Compound; System; Method; Remark; Area-normalised count of contacts from film hafnium to electrode molybdenum [per nm²]; d_min(Hf_film–Mo_electrode) [Å]; Mean contact distance between the film's hafnium and the electrode's molybdenum atoms [Å]
shorted metal-ferroelectric-metal structure of Pca2_1 Hf0.5Zr0.5O2(001) with Mo(110) as top and bottom electrodes; 8 cation planes thick, ordered alloy, bcc Mo strained to fit the film, abrupt single-domain model, polarization counted from cubic fluorite, with 1/6 O added for each outermost cation at its top interface, polarized toward the top interface, at the interface that the polarization points toward; r2SCAN+rVV10; not checked against measurements; 15.1; 2.89; 3.36